TiMoB2 [#38] was studied in r2SCAN, where its formation energy equals -0.87 eV/atom.
Within r2SCAN+rVV10, AgAlTe2 [I-42d] is found to have a formation energy of -0.40 eV/atom.
Within r2SCAN, TaMnPt2 [I4/mmm] is found to have a formation energy of -0.69 eV/atom.
KNaSe2O7 [#2] was studied in r2SCAN, where its formation energy equals -1.19 eV/atom.
Within r2SCAN+rVV10, In2AsSe [#123] is found to have a formation energy of -0.43 eV/atom.
Cu2ZnO4 [#141] was studied in r2SCAN+U+rVV10, where its formation energy equals -0.87 eV/atom.
Within r2SCAN, Rh3Ge2Si [#1] is found to have a formation energy of -0.58 eV/atom.
Ta2Ni3Se8 [Pbam] was studied in r2SCAN+rVV10, where its formation energy equals -0.69 eV/atom.
Within r2SCAN, SbB3O6 [#5] is found to have a formation energy of -2.28 eV/atom.
Ni47Ge17 [#139] (spin-unpolarized) was studied in r2SCAN, where its formation energy equals -0.23 eV/atom.
Within r2SCAN, potassium metatitanate [#63] is found to have a formation energy of -2.65 eV/atom. In experiments on K2TiO3 (Cmcm), the formation enthalpy is -1610 kJ/mol.
Zr2Cu2Al [Cmmm] was studied in r2SCAN, where its formation energy equals -0.32 eV/atom.